Compound & Case & Method & Remark & Isotropic hyperfine coupling constant of ¹⁷⁷Hf [MHz] & Dipolar ¹⁷⁷Hf hyperfine coupling constant T (A∥ = a_iso + 2T) [MHz] \\
\hline
baddeleyite-type HfO2 & Lu–W complex (Lu_{Hf}–W_{Hf}), charge 0, spin 1/2, about C1 symmetry, nucleus: Hf with 7 O at 2.04 to 2.32 Å, 3.41 Å from the atom with the most spin & PBEsol on HSE06 geometries & hardly checked against measurements for such a metal; the isotropic part lacks core polarization & 6.67 & 0.93 \\